Simulation summary

otherwise hydrogen-covered Si0.25Ge0.75(001)-(2×1) surface, reaction SiH2Cl2(g) → SiH2Cl* + Cl* (dissociative adsorption) at the two atoms of one dimer (bare Si and bare Si), periodic surface cell, 2.51 nm² by transition-state theory on rev-vdW-DF2//r2SCAN+rVV10 (remark: r2SCAN+rVV10 missed its lab check on barriers; one random arrangement of the alloy) -> log10 of the rate of crossing the barrier in s⁻¹ (from the gas at 1 Torr, per free site, 300 °C) 2.7, log10 of the rate of crossing the barrier in s⁻¹ (from the gas at 1 Torr, per free site, 400 °C) 2.5, log10 of the rate of crossing the barrier in s⁻¹ (from the gas at 1 Torr, per free site, 500 °C) 2.4, log10 of the rate constant of crossing the barrier in s⁻¹ (from the adsorbed state, 300 °C) 10.5, log10 of the rate constant of crossing the barrier in s⁻¹ (from the adsorbed state, 400 °C) 10.7, log10 of the rate constant of crossing the barrier in s⁻¹ (from the adsorbed state, 500 °C) 10.8
tetragonal MoSi2 [I4/mmm], C11b phase, under uniaxial compressive stress along [110] by r²SCAN -> strain energy (at 0.8% compressive strain) 1.2 meV/atom, strain energy (at 2% compressive strain) 7.9 meV/atom, strain energy (at 4% compressive strain) 32.9 meV/atom, strain energy (at 6% compressive strain) 77.1 meV/atom, strain energy (at 8% compressive strain) 142.4 meV/atom, strain energy (at 10% compressive strain) 230.6 meV/atom
CaCu5-type SrCu5 [P6/mmm] by PBEsol + Boltzmann transport (remark: the same calculation in r2SCAN missed its lab check) -> phonon-limited resistivity at 373 K (along a) 16.8 μΩ cm, phonon-limited resistivity at 373 K (along c) 9.22 μΩ cm, phonon-limited resistivity at 373 K (averaged over directions) 13.2 μΩ cm
Si on Zn's site with added H near the interface of amorphous Al2O3 on amorphous InGaZn4O7, 2.6 Å into the amorphous InGaZn4O7 from interface 1 by HSE06 (remark: one site in one model; a metastable level; the glass itself may hold the carrier; this method missed its lab check) -> transition level above valence band of amorphous InGaZn4O7 (+2/+1) 1.90 eV
amorphous In-Ga-Zn-O (In:Ga:Zn = 5:1:3), O atom (bonded to 2 In and 1 Zn; 3.17 Å from the defect) at interstitial H (charge -1; as a hydroxyl; nearest metals Zn at 2.7 Å, In at 2.8 Å, In at 2.8 Å, In at 2.8 Å and Zn at 2.9 Å) by r²SCAN (remark: not checked against measurements; a learned potential made the glass; it may ionize in a larger cell; metals trap two of the electrons, and in HSE06 such forms are almost never as stable as charge +1; includes a lasting rearrangement of the glass; without the cell's charged background, about 0.2 eV higher per unit of positive charge; with the core hole its sign may differ) -> initial-state O 1s binding-energy shift (relative to its element's mean in the defect-free film) -0.37 eV, initial-state O 1s binding-energy shift (relative to the same atom without the defect) 0.01 eV
the reaction cyclo[C(CHCH)CHCHCHCHCH]* → cyclo[C(CHCH)CCHCHCHCH]* + H* on Mo(321) by harmonic transition-state theory on optB88-vdW//rev-vdW-DF2 (remark: the same calculation in rev-vdW-DF2 missed its lab check on barriers) -> log10 of the forward rate constant in s⁻¹ (200 °C) 4.6, log10 of the forward rate constant in s⁻¹ (300 °C) 6.0, log10 of the forward rate constant in s⁻¹ (400 °C) 7.0, log10 of the backward rate constant in s⁻¹ (300 °C, per site at unit coverages) 3.8
•Ga≡N3 defect near the Al2O3/Al0.25Ga0.75N(0001) interface, 0.9 Å into the Al0.25Ga0.75N from interface 1, the Ga face, (0001), of Al0.25Ga0.75N against Al2O3, total charge 0, reaction: Ga-H + HF → Ga-F + H2 by HISS (remark: one path at one site in one model; an end point may not be fully relaxed; not checked against measurements) -> energy of the initial state relative to the neutral passivated site alone and HF in the gas 0.60 eV, energy of the transition state relative to the neutral passivated site alone and HF in the gas 0.93 eV, reaction energy from separated reactants to separated products -0.89 eV
gas-phase ion-pair formation e⁻ + SiEtF → SiEt⁺ + F⁻ + e⁻ by B2GP-PLYP-D3(BJ)//ωB97X-D3(BJ) (remark: not checked against measurements) -> thermochemical threshold energy at 0 K 9.66 eV
4H-SiC, complex of F in an interstitial position and a Si vacancy, 4H polytype, charge -2, spin 1/2, on the quasi-cubic site of Si, about Cs symmetry, nucleus: C with 4 Si at 1.87 to 1.90 Å, 2.94 Å from the atom with the most spin, mean of 2 alike by PBEsol on HSE06 geometries -> isotropic ¹³C hyperfine coupling a 5.13 MHz, axial ¹³C hyperfine coupling b (A∥ = a + 2b) 1.36 MHz, net spin on the atom (in its Voronoi cell) 0.010 electrons
Si-substituted InAs (F-43m, 3.7% Si occupancy on the In site, 6.6×10²⁰ cm⁻³), neutral dopants in a periodic supercell, lattice constants fixed at the undoped r2SCAN+rVV10 values, without SOC by HSE06 on r2SCAN geometries (remark: not checked against measurements) -> dopant scattering potential for electrons (rms matrix element times cell volume, between states 0.60 Å⁻¹ apart and 1.21 eV from the band edge) 260 eV Å³
Sc,H-codoped polar orthorhombic HfO2 (Pca2₁) with Sc on 3.12% of cation sites and H on 1.56% of anion sites, zero external stress, one Hf31ScO63H SQS supercell, one domain, index 1 for the long axis and 3 for the polar axis, pointing along P relative to fluorite by r2SCAN+rVV10 -> clamped-ion piezoelectric constant e33 0.61 C/m², internal-strain part of the piezoelectric constant e33 -1.93 C/m², clamped-ion elastic constant C33 450 GPa
bare (110) face of tungsten, reaction HfCl4 → HfCl3* + Cl* at a full inhibitor layer of 1-hexene (bound by BuCHCH2 → C6H11* + ½ H2; 3.4 per nm²), less one molecule per cell,, simulation cell cross-section 1.48 nm² by r2SCAN+rVV10 (remark: not checked against measurements; the inhibitors move aside, over an unknown barrier; the top may be a constrained point on the way into the layer) -> transition-state energy (relative to the separated reactants) -0.55 eV, shift of the transition-state energy by the inhibitor (inhibited less uninhibited surface, each at its best site) 2.47 eV
one CO molecule on free-standing graphene with a six-atom hole (one ring) whose 6 rim atoms are replaced by O by HSE06-D3(BJ) on r2SCAN+rVV10 geometries (remark: r2SCAN+rVV10 missed its lab check on the few such cases measured; partly strain, at r2SCAN+rVV10's lattice constant) -> energy relative to the free gas (at the transition state for passing through) 0.080 eV, barrier to pass through the sheet from its physisorption well 0.229 eV
gaseous RhCl(OH)⁻, triplet, anion of: chloro(hydroxo)rhodium by ωB97X-D3(BJ) -> Rh-Cl distance 2.321 Å, Rh-O distance 1.982 Å, Cl-Rh-O angle 176 degrees
Rh [Fm-3m], free-standing 0.43 nm diameter [100] nanowire, 4 atoms per repeat by r²SCAN (remark: not checked against measurements; magnetic here, unlike the bulk, perhaps spuriously) -> excess energy over the bulk crystal (0 K) 2.227 eV/atom, excess energy per nominal surface area (0 K) 2.78 J/m²
absorbed moisture (a single H2O, molecular or as two -OH groups) in amorphous indium-gallium-zinc oxide with a metal atom ratio of 2:1:3, charge 0, as two hydroxyls, with O bonded to Zn at 1.97 Å, Zn at 2.08 Å, In at 2.26 Å, and O bonded to Ga at 1.84 Å, Zn at 2.04 Å by r²SCAN (remark: a learned potential made the glass) -> highest harmonic wavenumber of the defect's atoms, with the host held 3406 cm-1, mean Bader charge of that O -1.29 e
Al/Rh-terminated RhAl(110) with one outermost Al atom replaced by F, F moves off-site on relaxation by BEEF-vdW on rescaled rev-vdW-DF2 geometries (remark: the same calculation in rev-vdW-DF2 missed its lab check on pure metals; metastable, as the impurity lies over 1 eV lower away from the site) -> substitution energy (F taken from gaseous HF minus ½ H2, Al returned to solid Al) 2.55 eV, segregation energy (from the like site 4.3 Å deep, negative if this site is favored) -2.25 eV
interstitial fluorine in amorphous indium gallium zinc oxide (In:Ga:Zn = 10:1:1), fluoride site at q = -1, F–In bond lengths 2.03 and 2.08 Å, Fermi level at the CBM, referenced to ½F2 by DD-PBE0 (remark: a learned potential made the glass; not checked against measurements; one site in one model) -> formation energy (charge -1) -3.05 eV
the gas-phase dissociation CH2Br2⁺ (rearranged) → CH2Br⁺ + Br by ωB97M-V//ωB97X-D3(BJ) (remark: not checked against measurements) -> dissociation energy at 0 K 1.19 eV
amorphous In-Ga-Zn-O (In:Ga:Zn = 4:2:3), O atom (bonded to 2 In and 2 Zn; 3.73 Å from the defect) at interstitial H (charge +1; as a hydroxyl; nearest metals Zn at 2.3 Å, In at 2.6 Å, In at 2.6 Å, Zn at 2.6 Å and In at 3.0 Å) by HSE06 on r2SCAN geometries (remark: such values missed their lab check; a learned potential made the glass; the structure isn't a minimum in HSE06; includes a lasting rearrangement of the glass) -> quadrupole coupling C_Q of ¹⁷O 2.84 MHz
splitting of SiI3CH3* into CH3* and SiI3* on the Mo3Si(110) surface with silicon as the outermost layer by optB88-vdW//rev-vdW-DF2 (remark: the same calculation in rev-vdW-DF2 missed its lab check) -> activation barrier from the adsorbed reactant 1.62 eV, energy of the transition state relative to the gas-phase reactant -0.56 eV
the reaction Ti(CH3)(Cp)* → Ti(Cp)* + CH3* on Si-terminated C54-TiSi2(111) by RPBE//rev-vdW-DF2 (remark: this method puts whole depositions too far uphill) -> reaction energy (each species adsorbed separately) -1.34 eV
H-terminated Si(111) with one H per top-layer Si atom, etch step (*Si)3SiF + H2O(g) → (*Si)2SiF(OH) + *SiH (H2O breaking the Si-Si back bond), 1.15 nm^2 surface supercell by transition-state theory on HSE06-D3(BJ)//r2SCAN+rVV10 (remark: r2SCAN+rVV10 missed its lab check on barriers) -> log10 of the rate of crossing the barrier in s⁻¹ (from the gas at 1 Torr, per free site, 25 °C) -23.4, log10 of the rate of crossing the barrier in s⁻¹ (from the gas at 1 Torr, per free site, 250 °C) -12.4, log10 of the rate of crossing the barrier in s⁻¹ (from the gas at 1 Torr, per free site, 600 °C) -6.4, log10 of the rate constant of crossing the barrier in s⁻¹ (from the adsorbed state, 25 °C) -17.2, log10 of the rate constant of crossing the barrier in s⁻¹ (from the adsorbed state, 250 °C) -5.3
TiN (100), bare, reaction Ru(EtCp)2 → C14H17Ru* + H* (by C-H scission, on the surface's metal atoms; Ru(EtCp)2 = bis(ethylcyclopentadienyl)ruthenium) at a full inhibitor layer of bis(dimethylamino)dimethylsilane (bound by SiMe2(NMe2)2 → SiC4H12N* + C2H6N*; 1.1 per nm²), at a gas pressure of 10 Pa, in a 1.78 nm² simulation cell by transition-state theory on rev-vdW-DF2//r2SCAN+rVV10 (remark: not checked against measurements; from a constrained structure, not a true saddle; with estimated vibrations) -> Arrhenius activation energy of the reaction from the adsorbed state (250 °C) 1.53 eV, log10 of the rate constant of the reaction from the adsorbed state in s⁻¹ (250 °C) -1.3, log10 of the reaction probability per collision (250 °C) -14.3
cubic Pd [Fm-3m], Cl–vacancy complex, Cl coordinated by 12 Pd, vacancy formation energy included, Cl referenced to gas-phase Cl2 by RPBE on rescaled r2SCAN geometries (remark: not checked against measurements; run without spin, though r2SCAN would give the crystal moments) -> solution energy (without zero-point energy) 1.57 eV, solution energy (with zero-point energy from r2SCAN) 1.57 eV
am-InGaZnO4 with a surface OH concentration of 6.9 per nm², C atom (in CH3Ga; bonded to 3 H and Ga) of the adsorbed product of the step O-H* + O-GaMe2* → (O)2GaMe* + CH4 (earlier: GaMe3 binds at O-H and loses Me as CH4), areal coverage of 0.86 per square nanometer by PBEsol ΔSCF on r2SCAN+rVV10 geometries (remark: not checked against measurements; one small patch, and a learned potential made the glass; the surface is metastable, as it has a lower form; the product may have lower forms) -> core-level C 1s binding-energy shift (relative to C bonded to 3 H and Ga in gaseous GaMe3) -0.48 eV
Si dangling bond (backed by one Ge, one O and one Si) with added SH near the interface of HfO2/SiO2 on Si0.75Ge0.25(001) strained to Si, 0.6 Å deep in Si0.75Ge0.25, from interface 1 at its top (001) face bordering SiO2 by r²SCAN (remark: one site in one model; shallow levels aren't counted; a lower structure may be missing) -> stable charge across the gap of Si0.75Ge0.25 0.00 e
splitting of CHCCH* into CHC* and CH* on the RuAl(100) surface with aluminum as the outermost layer by harmonic transition-state theory on r2SCAN+rVV10//rev-vdW-DF2 (remark: the same calculation in rev-vdW-DF2 missed its lab check on barriers) -> log10 of the forward rate constant in s⁻¹ (200 °C) -1.1, log10 of the forward rate constant in s⁻¹ (300 °C) 1.2, log10 of the forward rate constant in s⁻¹ (400 °C) 2.9, log10 of the backward rate constant in s⁻¹ (300 °C, per site at unit coverages) 9.6
amorphous InGaO_x (In/Ga = 1/1), O atom (bonded to 2 In and 1 Ga; 3.50 Å from the defect) at interstitial H (charge -1; as H on metal; nearest metals In at 1.9 Å, In at 2.0 Å, Ga at 2.6 Å, In at 2.9 Å and Ga at 3.4 Å) by r²SCAN (remark: such values missed their lab check; a learned potential made the glass; usually not the lowest form at this charge; includes a lasting rearrangement of the glass) -> quadrupole coupling C_Q of ¹⁷O 3.90 MHz, field-gradient asymmetry η 0.17
the aqueous reaction H2O + Si(OH)2(NHSiH3)(CH2SiH3) → SiH3(NH2) + Si(OH)3(CH2SiH3), undissociated molecules at 1 mol/L in pure water, no explicit solvent by r2SCAN-D4/SMD//B3LYP-D4 (remark: checked against only a few measurements) -> Gibbs energy of reaction at 25 °C -40.1 kJ/mol
zinc-blende AlP, Si in an interstitial position, charge state +2 by r²SCAN (remark: rough, as an atom is too loosely held to be harmonic) -> on-site force constant of Si (in any direction) 5.6 eV/Å²
Si3N4-on-silicon system with (001) substrate orientation, Si atom (bonded to 3 Si at 2.43 to 2.50 Å; 2.5 Å from the defect's centre; 2.0 Å into the Si from the interface) at a Si vacancy with added 2 H (charge -1; spin moment 1 μB; 4.3 Å into the Si from the interface) in a stack by PBEsol ΔSCF on HSE06 geometries (remark: atoms' shifts narrowly missed their lab check; one small model of the interface; the mean of any spin-split line; the frozen core made Si's shifts 12% too large in test molecules) -> core-level Si 2p binding-energy shift (relative to the mean line inside the Si without the defect) -0.47 eV